First-principles data

clean (-111)-oriented monoclinic HfO2 surface, N atom (in C9H17N2Zr; bonded to 2 C and Zr, and to Hf of the surface; one of 2 alike) of the adsorbed product of the step ZrCp(NMe2)3 → Zr(C5H5)(NMe2)2* + NMe2*, coverage = 0.76/nm2
functional: r2SCAN on r2SCAN+rVV10 geometries
remark: the product may have lower forms
Bader effective charge of nitrogen in the ground state: -1.30 e
final-state Bader charge of N, including the core-hole charge: -1.22 e
ΔN_Bader of the adsorbate (core-hole state minus ground state, overestimates charge transfer): 0.22
CLS_max − CLS_min for N 1s over like atoms (initial state): 0.15 eV